Computed values

Formula & Space group & Case & Functional & Remark & Result \\
\hline
a-InGaO (In:Ga = 2:1) & - & In atom (bonded to 5 O; 3.23 Å from the defect) at an O vacancy holding one H (charge -1; as H on metal; the missing O was bonded to 1 In and 2 Ga; nearest metals In at 1.5 Å, Ga at 2.1 Å, Ga at 2.1 Å, In at 3.2 Å and Ga at 3.4 Å) & LAK on r2SCAN geometries & such values missed their lab check, which had only other elements; a learned potential made the glass; the structure isn't a minimum in HSE06; it may ionize in a larger cell; metals trap two of the electrons, and in HSE06 such forms are almost never as stable as charge +1 & ¹¹⁵In quadrupolar coupling constant C_Q -184 MHz \\
amorphous indium gallium zinc oxide with an atomic ratio of In:Ga:Zn = 5:1:6 & - & Zn atom (bonded to 4 O; 3.95 Å from the defect) at interstitial H (charge -1; as H on metal; nearest metals Zn at 1.6 Å, Zn at 1.7 Å, In at 3.1 Å, In at 3.4 Å and Zn at 3.4 Å) & LAK on r2SCAN geometries & such values missed their lab check; a learned potential made the glass; usually not the lowest form at this charge; includes a lasting rearrangement of the glass & ⁶⁷Zn quadrupolar coupling constant C_Q -22.8 MHz \\
triclinic ordered GeSe0.25S0.75 & P-1 & C incorporated on the Ge sublattice, an ordered alloy, on the 2i site with 2 S + 1 Se neighbours at a mean 2.47 Å, with the pure elements as reservoirs & rev-vdW-DF2 with HSE06 band edges & not checked against measurements & defect formation enthalpy with the Fermi energy at midgap 3.92 eV; favored charge state for the Fermi level at the gap center 0.00 e \\
water-induced In–Sb bond scission in aqueous In(OH)2(H2O)-SbH2 (a molecular model of InSb) & - & 3 further explicit waters, in pure water, an alternative to the lowest path found, hydrolysis & PBE0-D3(BJ)/SMD//B3LYP-D4 & this method missed its lab check; rough, as a constrained structure stands in for a saddle; the metal has fewer neighbors than in many solids, so may react far more easily than its film; the metal may hold too few waters; ωB97M-V's barriers on metals are below measured ones & Gibbs energy of activation at 25 °C taken as the largest increase from the reactants or any preceding minimum 123.3 kJ/mol \\
initially clean, siloxane-terminated α-quartz SiO2(0001) surface after adsorption of 3.5 HCl molecules per nm² & - & reaction HCl(g) → HCl(surface, split or whole), 1.44 nm² cell & HSE06//r2SCAN+rVV10 & not checked against measurements; a rebuilt layer, which a real surface needn't reach & incremental reaction energy, averaged from 2.8 per nm² up to this coverage -0.24 eV \\
wurtzite ZnO & P63mc & Au on Zn's site, in its lowest form at each charge & r2SCAN & not checked against measurements & relaxation volume (charge state +1, electron reservoir at the VBM) 12.3 Å³; relaxation volume for q = +1, E_F at the CBM 13.9 Å³; linear strain dependence of the formation energy under in-plane biaxial tension on (001), defect charge +1, Fermi level pinned at the valence band edge -236 meV/%; minimum ∂E_form/∂ε over orientations, uniaxial tension along [100] with lateral relaxation, charge state +1, Fermi level at E_v -112 meV/%; max ∂E_form/∂ε for [100] uniaxial stress, tension positive, maximum taken over orientations, charge state q = +1, ε_F = VBM -37 meV/% \\
gas-phase dissociation Mg(OH)(dmap)⁻ → Mg(OH) + dmap⁻ & - & dmap: 1-dimethylamino-2-propoxo & ωB97M-V//ωB97X-D3(BJ) & not checked against measurements; the ion is at best metastable; a dipole-bound anion wouldn't show in this basis & E_diss at 0 K 2.87 eV \\
the Σ51 (551)[1-10] symmetric tilt grain boundary in rock-salt HfN & - & - & PBEsol + spin-orbit coupling + Landauer transport & the same calculation in r2SCAN missed its lab check on pure metals' clean boundaries; a lower structure may exist & specific resistance 0.831 fΩ m²; average probability of electron reflection 48.5 %; Landauer conductance per unit cross-sectional area 0.5832 ×10¹⁵ S/m² \\
O/TiN(111) (1 ML in bulk-continuation N sites, 1/3 of the O present as OH) & - & Si atom (in Cl5Si2; bonded to 3 Cl and Si) of the adsorbed product of the step O-H* + Si2Cl6 → O-Si(SiCl3)Cl2* + HCl (SiCl3 = trichlorosilyl), coverage 1.08 per nm² & PBEsol ΔSCF on r2SCAN+rVV10 geometries & its lab check passed, but had no case like this; an idealized termination; the product may have lower forms & BE(Si 2p3/2) relative to the Fermi edge with single-line experimental calibration 102.96 eV \\
monoclinic tetraboron carbide & Cm & Li interstitial & HSE06 & this charge state isn't settled & r_min(Li–B), charge state q = -1 1.92 angstrom \\
4H-carborundum & - & Sc–C defect pair (Sc(Si)–C(i)), on the quasi-cubic site of Si, net spin 0 μB at charge +3 and 1 μB at charge +2 & HISS & the same atoms are lower as another defect; one charge is never the lowest (negative U); an unsure charge correction; this method missed its lab check & (3+/2+) charge transition level above the VBM 0.49 eV; (3+/2+) charge transition level below the CBM 3.19 eV \\
SiH(CH3)3 on F-precovered Ru(0001) (11.8 F/nm²) & - & 1.02 nm² cell & RPBE//rev-vdW-DF2 & the same calculation in rev-vdW-DF2 missed its lab check on clean surfaces & adsorption energy ΔE_ads (exothermic negative) 0.30 eV \\
loss of one Cl atom from adsorbed AlH(CH3)2Cl to the Al/Ru-terminated RuAl(110) surface, leaving AlH(CH3)2* and Cl* & - & - & harmonic transition-state theory on RPBE//rev-vdW-DF2 & the saddle is mainly another motion than the bond's breaking; further bonds break past the saddle & log₁₀ of the forward rate constant k_f (s⁻¹) at 200 °C 13.0; log₁₀ of the forward rate constant k_f (s⁻¹) at 300 °C 13.1; log₁₀ of the forward rate constant k_f (s⁻¹) at 400 °C 13.1; log10 of the reverse rate coefficient in s⁻¹ per surface site at 300 °C, for unit coverages of the reacting species 7.8 \\
monoclinic gallium sesquioxide & - & Be–F defect pair (Be(Ga)–F(O)), charge +1, spin 1/2, on the Ga site with 4 O at a mean 1.84 Å and the O site with 3 Ga at a mean 1.91 Å, about C1 symmetry, nucleus: Ga with 4 O at 1.83 to 1.87 Å, 3.25 Å from the atom with the most spin & r2SCAN on HSE06 geometries & the isotropic part lacks core polarization; in a test radical the isotropic part was over 25% off the all-electron value & gallium-69 contact hyperfine constant -31.3 MHz; anisotropic part (A∥ − a_iso)/2 of the ⁶⁹Ga hyperfine interaction 0.74 MHz \\
a single O adatom on Mg(0001) & - & - & r2SCAN+rVV10 & this method missed its lab check on barriers & activation energy for adatom hopping along the easiest direction 0.898 eV \\
HfO2(001) (monoclinic, clean surface) & - & ordered monolayer of the sulfonic acid C10H5F17O3S (R-SO3H → RSO3* + H*, R = 1H,1H,2H,2H-perfluorodecyl, H* on a surface anion), 2.53 molecules per nm², 2 per cell & r2SCAN+rVV10 on rev-vdW-DF2 geometries & this kind of calculation missed its lab check; such changes were mostly too negative; the surface may rebuild to a lower form; includes a rearrangement of the surface & ΔWF upon coating (vacuum-level offset, band bending not included) -0.50 eV \\
AbC/AcB structure of antiparallel (AP) bilayer MgCl2 & - & sites lettered from the bottom, anions in capitals & rev-vdW-DF2 & not checked against measurements & spacing of the atomic planes bounding the van der Waals gap 3.096 angstrom; electrostatic potential jump from the vacuum below to the vacuum above -9.1 mV; interlayer shear mode frequency in the rigid-layer approximation 19.6 cm-1; rigid-layer LBM frequency 42.8 cm-1; change in average atomic-site electrostatic potential from the bottom layer to the top layer -9.0 mV \\
HfO2 on InGa3Zn2O8 (both amorphous) & - & O atom (bonded to 1 H at 0.96 Å, 1 Ga at 1.86 Å and 1 Zn at 2.02 Å; bonded to the added H; 0.4 Å into the amorphous InGa3Zn2O8 from the interface) at Si on Ga's site with added H (charge +2; 1.8 Å into the amorphous InGa3Zn2O8 from the interface) in a stack & HSE06 ΔSCF & atoms' shifts narrowly missed their lab check; one small model of the interface; includes a wider rearrangement of the stack & core-level shift (CLS) of O 1s from its mean binding energy inside the pristine (defect-free) amorphous InGa3Zn2O8 1.85 eV \\
adsorbed C2H2 on Ir(100) & - & - & optB88-vdW//rev-vdW-DF2 & the same calculation in rev-vdW-DF2 missed its lab check & adsorption energy ΔE_ads (exothermic negative) -3.55 eV; ΔE_form (ref. CH4(g) and H2(g)) 0.88 eV \\
sapphire (aluminum(III) oxide) & - & C–H defect pair (C(Al)–H(i)), in its lowest form at each charge & r2SCAN & not checked against measurements & Ω_rel at q = 0 1.9 Å³; formation energy sensitivity to equibiaxial tensile strain in the (001) plane for the defect with charge 0, ∂E_form/∂ε 144 meV/%; strain coefficient of the formation energy for uniaxial stress along [100], tension positive, charge state q = 0 51 meV/% \\
NbAl3 & I4/mmm & B migration by the interstitial mechanism, at the highest saddle for diffusion in three dimensions, B next to 3 Al and 1 Nb & r2SCAN & - & lower vibrational energy ħω of B perpendicular to the migration path (host atoms fixed) 56 meV; vibrational quantum of B for the higher of two modes orthogonal to the reaction coordinate (rigid host) 112 meV \\
a-InZnO (In:Zn = 1:3) & - & O atom (bonded to 3 Zn; 3.10 Å from the defect) at an O vacancy with one H 3.4 Å away (charge -1; as H on metal; the missing O was bonded to 4 Zn; the metals nearest to the vacant site are In at 1.8 Å, Zn at 1.9 Å, Zn at 1.9 Å, Zn at 2.7 Å and Zn at 3.1 Å) & HSE06 on r2SCAN geometries & such values missed their lab check; a learned potential made the glass; it may ionize in a larger cell; metals trap two of the electrons, and in HSE06 such forms are almost never as stable as charge +1 & C_Q(¹⁷O) 3.68 MHz \\
amorphous In-Zn oxide (In:Zn = 1:5) & - & O atom (bonded to 4 Zn at 1.92 to 2.03 Å), defect-free, quenched sample 5 & r2SCAN & such values missed their lab check; a learned potential made the glass & C_Q(¹⁷O) 1.11 MHz; asymmetry parameter of the nuclear quadrupole interaction 0.70 \\
β-trisilicon tetranitride & - & Pb incorporated on the Si sublattice, neutral, averaged over directions & r2SCAN + T-matrix and Boltzmann transport & this method missed its lab check; rough, as it's largely extrapolated to long waves; this method makes the pure crystal's conductivity far too high & κ_L at 300 K with 1 × 10²¹ defects/cm³ 14.6 W/(m K) \\